Calculated properties

KInP2S7 in C2, +3% biaxial strain in the (010) plane / r²SCAN / m$_h$* (harmonic average over directions): 1.240 m_0 / ΔE vs. the undeformed cell: 5.527 meV atom⁻¹ / mean in-plane stress σ$_∥$ (positive = tensile): 0.908 GPa
GeSe2 in Fdd2, +1.5% biaxial strain in the (001) plane / SevenNet-0 (machine-learned potential) (remark: doubtful: it relaxed to a cell whose proportions differ from the given one's by over 8%) / ΔE vs. the undeformed cell: 0.729 meV atom⁻¹ / mean in-plane stress σ$_∥$ (positive = tensile): 0.213 GPa
trigonal Te in P3221, -2.25% biaxial strain in the (0001) plane / PBE+D3(BJ) / lattice parameter a: 4.213 Å / c lattice constant: 6.079 Å / crystallographic density D$_x$: 6.803 g cm⁻³ / average nearest-neighbor distance: 2.926 Å / minimum first-shell distance around Te: 2.926 Å / distance from Te to its farthest first-shell neighbor: 2.926 Å [expt.: unstrained Te (A8, P3121): a = 4.45 Å (293 K); unstrained Te (hexagonal-rhombohedral, metallic, P3121): density = 6.24 g/cm³]
TiZr$_3$O$_8$ in No. 115, pressure: 7.5 GPa / PET-OMAD-S (machine-learned potential) / volume: 10.3 A^3/atom